{"compound": "c-Si", "system": "Ir_i, charge -1, atom: Ir with 7 Si at 2.37 to 2.94 Å, part of the defect", "method": "HSE06 ΔSCF on r2SCAN geometries", "remark": "such values missed their lab check, which had only other elements; one k-point can split like atoms by about 0.3 eV; the frozen core may make Ir's shifts too large", "Ir 4f core-level shift with respect to Ir_Si in the -1 charge state [eV]": -0.72}